| Formula | Symmetry | System | Method | Remark | Maximum local spin moment [μ_B] |
|---|---|---|---|---|---|
| tetragonal Ba1 Cu2 F2 S2 Sr1 | No. 99 | neutral F monovacancy, periodic cell with 32 atoms | OFR2 | - | 0.036 |
| KFeMo2O8 | P-3m1 | (10-10) surface, 14.8 Å film | LDA+U | - | 4.176 |
| Ti2AgAl3 | R-3m | - | r2SCAN+SOC | doubtful | 0.699 |
| MnCoO4 | Imma | - | r2SCAN+rVV10 | - | 2.647 |
| tetragonal Cr1 Cu1 O3 S1 Sr2 | No. 129 | - | r2SCAN+rVV10 | - | 2.432 |
| CdCl2-type CoCl2 | - | two-dimensional crystal, 2 ML | r2SCAN+rVV10 | - | 2.625 |
| tetragonal Fe2 Ni2 Pd1 Pt1 | No. 123 | (101) face, 10.2 Å thin film | HSE06 hybrid DFT | doubtful: the cells may be in different spin or electronic states, so their differences needn't come from the stated change | 3.522 |
| cubic O6 Ra2 Sn1 Zr1 | No. 225 | substitutional K impurity at the Ra site, sublattice concentration 1/8 | GGA-PBEsol | - | 0.043 |